First-principles data

beta-Si₃N₄, Si-site C, charge-state-specific ground-state geometry; DD-r2SCAN (remark: not checked against measurements); relaxation volume (charge +1, Fermi level at the valence band top) -4.7 Å³; relaxation volume (charge +1, Fermi level at the conduction band bottom) -2.4 Å³
low-density a-InGaZnO₄ (ρ = 4.75 g/cm³), In atom (neighbours O at 2.04, 2.06, 2.10 and 2.10 Å; nearest metal Zn at 3.03 Å; 4.46 Å from the defect) at an O vacancy (charge +1; the missing O was bonded to 2 In and 1 Ga; nearest metals In at 1.6 Å, Ga at 1.9 Å, Zn at 2.5 Å, In at 2.8 Å and Ga at 3.0 Å); DFT-r2SCAN (remark: a learned potential made the glass; this form is never the stable one in HSE06); net s spin on the atom (in its PAW sphere) 0.003 electrons; net p spin on the atom (in its PAW sphere) 0.003 electrons; net d spin on the atom (in its PAW sphere) 0.001 electrons
bare TiN(100) slab, bis(ethylcyclopentadienyl)ruthenium adsorbed on a full inhibitor layer of 3-hexyne (bound by hexyne → C6H9* + ½ H2; 2.8 per nm²), less one molecule per cell,, at a gas pressure of 10 Pa, in a 1.78 nm² simulation cell; transition-state theory on optB88-vdW//r2SCAN+rVV10 (remark: not checked against measurements; its electronic state is in doubt; with estimated vibrations); log10 of the equilibrium fractional coverage by the intact molecule, ignoring reactions (250 °C) -3.3
OH adsorbed on Mo(110) precovered with 10.7 F per nm², 1.12 nm² cell; r2SCAN+rVV10//rev-vdW-DF2 (remark: the same calculation in rev-vdW-DF2 missed its lab check on clean surfaces; the layer has a lower arrangement that the search missed); formation energy (against H2O(g) and H2(g)) -1.53 eV; change in adsorption energy from the clean surface (positive if weaker) 0.03 eV
zinc-blende GaP (F-43m), F on P's site; DD-RSH-CAM (remark: a further charge may be stable); highest stable charge 2 e; lowest stable charge 0.00 e
a free-standing (001) film of 6 cation layers cut from tetragonal (P42/nmc) HfO2, indexed on a 3.6 × 3.6 × 5.2 Å cell, with 1 × (O replaced by 2 F) on each face per 25 Å² cell; r2SCAN+rVV10 (remark: not checked against measurements; the film left that phase as it relaxed, and what it became depends on the search); mean bond length of F bound to 2 cations (at the surface) 2.12 Å; mean Bader charge of F bound to 2 cations (at the surface) -0.75 e; mean bond length of O bound to 2 cations (at the surface) 1.95 Å; mean Bader charge of O bound to 2 cations (at the surface) -1.17 e; mean bond length of O bound to 3 cations (at the surface) 2.12 Å; mean Bader charge of O bound to 3 cations (at the surface) -1.34 e
RhSc₃C₄ (C2/m, #12), at the r2SCAN equilibrium geometry, lattice constants ordered c < a < b; LAK + Boltzmann transport with a constant mean free path (remark: the same calculation in r2SCAN missed its lab check; so anisotropic that a polycrystal's value can lie far from the mean); apparent carrier density from the size of the mean Hall coefficient at 295 K 0.545 ×10²² cm⁻³; Hall mobility at 295 K per nm of mean free path 2.82 cm²/(V s)
a-InGaZnO (In:Ga:Zn = 2:1:1), O atom (bonded to 3 Ga at 1.86 to 1.97 Å), pristine structure from quench run 7; DFT-r2SCAN (remark: such values missed their lab check; a learned potential made the glass); quadrupole coupling C_Q of ¹⁷O 5.86 MHz; field-gradient asymmetry η 0.72
Ge-I, Bi substitutional, q = +1; DFT-PBEsol (remark: the host's gap nearly or wholly closes in this functional); on-site force constant of Bi (in any direction) 10.0 eV/Å²
single Mo adatom on a 1-ML pseudomorphic Ti overlayer on Ta(110); transition-state theory on PBEsol (remark: not checked against measurements; the program warned about an electronic state; the added element's arrangement is assumed); rate per path of hopping in the easiest direction (25 °C) 1500 s⁻¹; rate per path of hopping in the easiest direction (100 °C) 120000 s⁻¹; rate per path of hopping in the easiest direction (250 °C) 1.9e+07 s⁻¹; rate per path of hopping in the easiest direction (400 °C) 3.1e+08 s⁻¹
the aqueous oxidation of the Si-H bond of Si(SiH3)(OH)2-H (a cluster model of silicon) by H2O2, 3 further explicit waters, etchant at 1 mol/L, multistep oxidation; ωB97M-V/SMD//B3LYP-D4 (remark: this method missed its lab check); gas-phase electronic part of the Gibbs energy barrier at 25 °C 3.8 kJ/mol; continuum solvation part of the Gibbs energy barrier at 25 °C 58.2 kJ/mol; zero-point part of the Gibbs energy barrier at 25 °C 3.7 kJ/mol; thermal enthalpy part of the Gibbs energy barrier at 25 °C -5.4 kJ/mol; entropic (-TΔS) part of the Gibbs energy barrier at 25 °C 62.5 kJ/mol
a-InGaZnO (In:Ga:Zn = 3:1:1), O atom (bonded to 3 In and 1 Ga; 3.41 Å from the defect) at an O vacancy holding two H (charge +2; as one H on metal and a hydroxyl; the missing O was bonded to 2 In and 2 Zn; nearest metals In at 2.0 Å, Zn at 2.2 Å, In at 2.4 Å, Zn at 2.7 Å and Zn at 3.1 Å); HSE06 on r2SCAN geometries (remark: such values missed their lab check; a learned potential made the glass); quadrupole coupling C_Q of ¹⁷O -1.76 MHz
Nb (Im3̄m, #229), H at a vacancy trap site, H at a site neighboring 5 Nb; DFT-r2SCAN (remark: rough, from a coarse k-mesh); relaxation volume -6.5 Å³
threefold-coordinated Si with back bonds to one Ge, one O and one Si near the interface of HfO₂/SiO₂ on Si-strained Si₀.₇₅Ge₀.₂₅(001), 0.6 Å into the Si0.75Ge0.25 from interface 1, the upper (001) face of Si0.75Ge0.25 against SiO2, total charge 0, reaction: Si• + H2S → Si-SH + H; HSE06 + transition-state theory with a kT/h prefactor (remark: one path at one site in one model; the released atom ends up bonded, not free; an end point may not be fully relaxed; more than one step, with one saddle converged; not checked against measurements); log10 of the zero-point-corrected forward rate per second (at 125 °C) 8.3; log10 of the zero-point-corrected forward rate per second (at 400 °C) 10.4
Pt₂MgCa₂ (Immm, #71), (111) surface orientation, in-plane transport direction orthogonal to [11̄0], no grain boundaries, purely diffuse surface scattering; r2SCAN + a Boltzmann size-effect model (remark: not checked against measurements; its bulk resistivity comes from a calculation that missed its lab check); square-wire resistivity at 295 K (5 nm wide) 48.9 μΩ cm; square-wire resistivity at 295 K (10 nm wide) 30.1 μΩ cm; square-wire resistivity at 295 K (20 nm wide) 20.6 μΩ cm
amorphous SiO2 with one OH group to six Si (modelled as Si36O75H6), reaction Si-O + H2O → Si-OH + H-O of one molecule with one Si-O bond, at the bond with the lowest transition state found; r2SCAN+rVV10 (remark: barely checked against measurements; the glass is a bond-switching model; probably about 0.2 eV too low, to judge by coupled cluster on molecules); activation barrier (from the molecule's lowest state beside the bond) 0.74 eV
gas-phase reaction FeCp2 + H2O → FeCp(OH) + CpH; CCSD(T)//PBE0-D3(BJ) (remark: not checked against measurements; a large T1 diagnostic; the products need a change of spin; the barrier from the reactants' complex may be much higher); activation enthalpy at 298 K (one step, from separated reactants) 254.1 kJ/mol
the gas-phase dissociative electron attachment e⁻ + GaHEt2 → GaEt2 + H⁻; PBE0-D3(BJ)//ωB97X-D3(BJ) (remark: not checked against measurements); thermochemical threshold energy at 0 K 2.67 eV
O-vacancy defect near the interface of an amorphous HfO₂ film on amorphous InGa₃Zn₂O₈, 2.6 Å into the amorphous InGa3Zn2O8 from interface 2, total charge 0, reaction: the O vacancy + H2 → 2 H on its cations; HISS (remark: one path at one site in one model; the H2 is bound to the site; not checked against measurements); forward barrier 0.45 eV; reverse barrier 1.35 eV; reaction energy (final less initial state) -0.90 eV
wurtzite AlN, Al-site Au, charge state -2, free-carrier scattering neglected, defect concentration 1 × 10²⁰ cm⁻³, directionally averaged; PBEsol (partly with r2SCAN force constants) + T-matrix and Boltzmann transport (remark: the same calculation in r2SCAN missed its lab check on dopants that give free carriers; may not be converged in the phonon mesh; from a small supercell, whose images affect the defect strongly; rough, as an atom is too loosely held to be harmonic); lattice thermal conductivity at 300 K (with only the defect's mass change) 111 W/(m K)
hydrogen interstitial (H_i) in a-In-Ga-Zn-O with In:Ga:Zn = 2:1:2, structure 3, 161 atoms per cell; DD-PBE0 + transition-state theory with r2SCAN prefactors (remark: a learned potential made the glass; the activation energy is too high, to judge by measurements); activation energy of the defect's diffusivity (charge +1, 100 to 400 °C) 1.00 eV; log10 of the diffusivity's Arrhenius prefactor in cm²/s (charge +1, 100 to 400 °C) -2.4
Si(110) covered with hydrogen except at the reacting site, band of the Si-H stretch of SiH3 bonded to Ge (2 modes per cell) at the reacting site after the step Si2H6(g) → SiH3* + SiH3* (at two bonded surface atoms (bare Ge and bare Ge)), in-plane cell area of 1.3 nm²; r2SCAN+rVV10 (remark: the product may have lower forms); mean length of the stretching bonds 1.479 Å; Cartesian force constant between the bond's two atoms (along the bond) 17.1 eV/Å²
gaseous AlFBr, name: bromofluoroaluminium; ωB97X-D3(BJ); Hirshfeld charge on the Al atom 0.48 e; Hirshfeld charge on the F atom -0.30 e; Hirshfeld charge on the Br atom -0.17 e; Hirshfeld spin population on the Al atom 0.81; Hirshfeld spin population on the F atom 0.06; Hirshfeld spin population on the Br atom 0.14
oxygen vacancy in amorphous In–Ga–Zn–O (In:Ga:Zn = 10:1:1), structure 5, 177 atoms per cell; DFT-r2SCAN (remark: a learned potential made the glass; not checked against measurements); long-range migration barrier from the deepest site (charge +2) 1.29 eV